Calculated properties

Compound  Symmetry  Theory  B0 [GPa]
NbW4TiC6  P-6m2, hexagonal  PET-OMat-S (machine-learned potential)  325
InScAl3N5  R3m, rhombohedral  PET-MAD-S 1.6 (machine-learned potential)  172